Computed values

We ran DFT-PBEsol on ordered Cs0.5K0.5CaP in P4mm and found that its compression modulus is 25 GPa. We ran DFT-PBEsol on Au2ZnSnS3Se in P1 and found that its compression modulus is 40 GPa. We ran hybrid DFT (HSE06) on ScPt5P in P4/mmm and found that its compression modulus is 230 GPa. When BaCd2AgZn in I4mm is calculated with hybrid DFT (HSE06), the compression modulus is 38 GPa. We ran MACE-MPA-0+D3(BJ) (machine-learned potential) on Hg2Mg3ZnS4Se2 in Pm and found that its compression modulus is 56 GPa. When BaYAgTe3 in Cmcm is calculated with DFT-PBEsol, the compression modulus is 40 GPa. We ran PET-OMAD-S (machine-learned potential) on SrScSb in P4/nmm and found that its compression modulus is 43 GPa. When AgSbSe in Pmn2_1 is calculated with PET-OMat-S (machine-learned potential), the compression modulus is 53 GPa. We ran DFT-PBEsol on ordered Ta0.25Nb0.75As0.25P0.75 in Cm and found that its compression modulus is 200 GPa. When BaMgCu2 in R3m is calculated with SevenNet-l3i5 (machine-learned potential), the compression modulus is 37 GPa. When BaSrGe in F-43m is calculated with PET-OMAD-S (machine-learned potential), the compression modulus is 25 GPa. We ran DFT (r2SCAN) on GaAl3N3P in Amm2 and found that its compression modulus is 157 GPa.